Calculated properties

Within hybrid DFT (HSE06), KLaIn$_{2}$I$_{5}$Cl (P1) is found to have a mass density of 3.736 g/cm^3, an average nearest-neighbor distance ⟨d$_{NN}$⟩ of 3.140 angstrom, a cell parameter a of 8.521 angstrom, a cell parameter along the b axis of 8.843 angstrom, a unit-cell parameter c of 8.581 angstrom and an average distance from the La site to its first coordination shell of 2.738 angstrom. MnZnSe$_{2}$ (P$\bar{4}$m2) was studied in rVV10 (remark: not the ground state), where its bulk modulus K equals 27 GPa. In experiments on Zn0.5Mn0.5Se (alloy), the bulk modulus is 55 GPa (ultrasonic).